Calculated properties

| formula | method | log10 of the specific contact resistance in Ω cm² |
|---|---|---|
| Al for Si in the film (site 5, with 7 Ti and 1 Si as neighbours) at a contact of amorphous Ti0.50Si0.50 on Si, sample 9 | a tunnelling model on r2SCAN (VASP, relaxed) | -8.54 |
| P for Si in plane 2 (site 2, with 2 Ge and 2 Si as neighbours) at a contact of amorphous Ti0.50(Si,Ge)0.50 on Si0.5Ge0.5, sample 3 | a tunnelling model on r2SCAN (VASP, relaxed) | -9.14 |
| Sn in a void on the film side of the a-Ti0.50Si0.50/Si interface (sample 1, site 1, coordinated by 1 Ti and 8 Si) | a tunnelling model on HSE06 with spin–orbit coupling | -9.25 |
| Se for Si in plane 5 (site 1, with 2 Ge and 2 Si as neighbours) at a contact of amorphous Ti0.50(Si,Ge)0.50 on Si0.5Ge0.5, sample 2 | a tunnelling model on HSE06 with spin–orbit coupling | -9.46 |
| substitutional antimony impurity at the amorphous-Ti0.50Si0.50-on-Si contact (sample 14, atomic plane 2, Si site 2, first shell of 2 Ti and 3 Si) | a tunnelling model on r2SCAN (VASP, relaxed, spin orbit: False) | -9.30 |
| S_Ge at film site 8 of the a-Ti0.62(Si,Ge)0.38/Si0.5Ge0.5 contact (9-fold Ti coordination, sample 3) | a tunnelling model on r2SCAN (VASP, relaxed, force limit: 0.01) | -8.97 |
| S for Si in the film (site 1, with 2 Ti and 4 Si as neighbours) at a contact of amorphous Ti0.50Si0.50 on Si, wide sample 4 | a tunnelling model on HSE06 with spin–orbit coupling | -9.18 |
| a-Ti0.50Si0.50/Si contact sample #6 with Si-site Se in the film (site #4, neighbors 6 × Ti, 1 × Si) | a tunnelling model on HSE06 with spin–orbit coupling | -9.25 |